We ran PBEsol on a 2D sheet of HfSn3Se6S2 (remark: doubtful: the cell and its end members may not have kept one structure) and found that its energy of mixing from HfSn3Se8 and HfSn3S8 as such sheets is -0.682 meV/atom. We ran r²SCAN on a 2D sheet of HfSn3Se3S5 (remark: doubtful: it includes the strain energy of another functional's geometry) and found that its energy of mixing from HfSn3Se8 and HfSn3S8 as such sheets is 9.684 meV/atom.